AgPd(BF4)F2 (space group P1)
functional: r2SCAN
DOS effective mass md* of the conduction band: 17 m₀
effective density of states in the conduction band at 300 K: 1.8e+21 per cm³
spacing of the two lowest CBs: 2.19 eV
hole effective mass mp*: 6.3 m₀
density of states effective mass of holes: 11 m₀
effective valence band density of states (300 K): 9.7e+20 per cm³

potassium silver strontium chloride (KAgSrCl₄) (space group P2₁/m, No. 11)
functional: r²SCAN+rVV10
DOS effective mass md* of the conduction band: 0.48 m₀
effective density of states in the conduction band at 300 K: 8.3e+18 per cm³
spacing of the two lowest CBs: 1.43 eV
hole effective mass mp*: 2.3 m₀
density of states effective mass of holes: 6.1 m₀
effective valence band density of states (300 K): 3.8e+20 per cm³